At the r²SCAN level, D03 YMg3 (remark: doubtful: the k-mesh, or the interpolation on it, may be too coarse) shows a density of electronic states g(E) within roughly 0.2 eV on either side of the Fermi level of 0.425 states/eV per atom and a mean carrier speed at the Fermi energy of 6.876 10⁵ m/s.
At the HSE level, SnAl3Ba2 (No. 25) (in the Ba2Ga3Sn lattice) shows a density of electronic states g(E) within roughly 0.2 eV on either side of the Fermi level of 0.404 states/eV per atom.
At the GGA-PBEsol level, Sn2YLa (No. 123) shows a density of electronic states g(E) within roughly 0.2 eV on either side of the Fermi level of 0.913 states/eV per atom, an elastic stiffness constant C11 of 71.89 GPa, an elastic stiffness constant C12 of 75.14 GPa, an elastic stiffness constant C13 of 38.78 GPa, an elastic stiffness constant C33 of 107.7 GPa and an elastic stiffness constant C44 of 16.55 GPa.
At the GGA-PBEsol level, Fe3Co4Ge (P4/mmm) shows a density of electronic states g(E) within roughly 0.2 eV on either side of the Fermi level of 0.773 states/eV per atom, a spin polarisation near the Fermi level of -52.60 %, a GH of 88.19 GPa, a Hill-averaged Young's modulus of 232.2 GPa, an elastic stiffness constant C11 of 363.8 GPa and an elastic stiffness constant C12 of 81.85 GPa.
At the optB88-vdW level, AlGaCuZn (No. 67) shows a density of electronic states g(E) within roughly 0.2 eV on either side of the Fermi level of 0.336 states/eV per atom.
According to LDA+SOC, VCu (Pm-3m) has a density of electronic states g(E) within roughly 0.2 eV on either side of the Fermi level of 1.118 states/eV per atom.
At the r²SCAN level, CuSr (No. 166) (-2% axial strain in the [0001] direction) shows a density of electronic states g(E) within roughly 0.2 eV on either side of the Fermi level of 0.537 states/eV per atom, a mean carrier speed at the Fermi energy of 5.142 10⁵ m/s, an elastic strain energy of 1.389 meV per atom and a uniaxial normal stress (compression negative) of -0.702 GPa.
According to HSE, ZrAgAl2 (P4/mmm) (on the lattice of ZrCuAl2) has a density of electronic states g(E) within roughly 0.2 eV on either side of the Fermi level of 0.293 states/eV per atom and a mean carrier speed at the Fermi energy of 7.311 10⁵ m/s.
According to OFR2, NbVTa2 (Fm-3m) (on the lattice of NbVMo2) has a density of electronic states g(E) within roughly 0.2 eV on either side of the Fermi level of 1.389 states/eV per atom and a mean carrier speed at the Fermi energy of 4.969 10⁵ m/s.
At the HSE level, PbPt2Sc (No. 225) shows a density of electronic states g(E) within roughly 0.2 eV on either side of the Fermi level of 0.400 states/eV per atom, a mean carrier speed at the Fermi energy of 8.448 10⁵ m/s, a GH of 14.33 GPa, a Hill-averaged Young's modulus of 41.51 GPa, an elastic stiffness constant C11 of 134.4 GPa and an elastic stiffness constant C12 of 132.8 GPa.
At the r2SCAN+rVV10 level, Fe2RuCoSr2Si4 (No. 21) shows a density of electronic states g(E) within roughly 0.2 eV on either side of the Fermi level of 0.610 states/eV per atom.
According to MS-PBEl, Zr3VN2 (Amm2) has a density of electronic states g(E) within roughly 0.2 eV on either side of the Fermi level of 0.538 states/eV per atom.